We ran PBEsol on ordered Sr0.5Ca0.5AlGe (space group P-6m2) and found that its logarithmic average phonon frequency ω_log is 10.8 meV, its intrinsic London penetration depth is 80 nm, its ξ_clean is 830 nm and its λ × mean-squared phonon energy is 126 meV².

When F3PbTl (space group R3c) is calculated with HSE06, the formation enthalpy is -2.12 eV/atom.

We ran r²SCAN on ordered Mg0.5Zn0.5ThN2 (space group Pmma) and found that its net magnetization is 0.00 μB/atom.

We ran a calculation of effective masses (r2SCAN on HSE06's structure, without spin-orbit coupling) on β-lithium gallium oxide and found that its lowest hole effective mass in any crystal direction is 0.95 mₑ, its highest hole effective mass in any crystal direction is 4.30 mₑ, its separation ΔE between the top valence band and the next lower band at the hole band edge is 0.09 eV, its minimum energy separation to the next conduction band for states near the CBM is 3.14 eV, its smallest separation ΔE_min to the next band for near-edge hole states is 0.01 eV and its energy separation between the CBM and the opposite-spin conduction band edge is 0.00 eV.

We ran r²SCAN on HfMgRh2 (space group Fm-3m) and found that its mass density is 10.71 g/cm^3, its signed distance to the hull of all other phases (positive above) is -57 meV/atom, its cohesive energy is 5.64 eV/atom and its D(EF) is 0.20 per eV per atom.

We ran r2SCAN with independent particles and HSE06's gap, where absorption reaches 1 per μm on Os3RuSi4 (space group R3) (gap: HSE06, wavelength: 589, thickness: 500) (remark: by direct transitions alone, 0.08 eV above the indirect gap) and found that its absorption onset (α = 1 μm⁻¹) is 1.08 eV.

When Bi3I9La2Te3 (space group Cm) is calculated with r²SCAN, the mean atomic volume is 44.0 Å^3/atom.

When ordered GaSe0.75S0.25 (space group P3m1) is calculated with vdW-DF-cx, the computed bandgap is 1.00 eV.

We ran r2SCAN+rVV10 on CdSc2Se4 (space group Fd-3m) and found that its static relative permittivity is 15.5.

We ran r2SCAN+D4 on LaOI (space group P4/nmm) and found that its vdW-corrected r2SCAN phonon thermal conductivity κph in the direction of best heat conduction at room temperature is 8.1 W m⁻¹ K⁻¹ and its four-phonon (4ph) share of scattering among the phonons responsible for heat transport at room temperature from the Peierls–Boltzmann equation in r2SCAN is 10 %.

When beta-lithium orthotantalate is calculated with the Bethe-Salpeter equation (on r2SCAN's bands, from G0W0's gap), the computed energy of the lowest optically active exciton (with Eg from G0W0) is 5.94 eV.

We ran HSE06 on LiAgF4 (space group C2/m) and found that its computed minimum direct energy gap is 3.21 eV.